Simulation summary

Compound & System & Functional & Summed spin population Σρ(Os) [electrons] & Summed spin population Σρ(Si) [electrons] \\
\hline
diamond cubic elemental silicon & interstitial osmium (Os$_{\mathrm{i}}$), defect charge -1, total spin 1/2, point symmetry close to D2d & DD-PBE0 on HSE06 geometries & 0.37 & 0.64 \\